Computed values

GaAlSbAs (R3m) was studied in PET-MAD-S 1.6 (machine-learned potential) (remark: doubtful: the cell and its end members may not have kept one structure), where its energy of mixing from GaAlSb2 and GaAlAs2 in the R3m structure equals 12.34 meV/atom.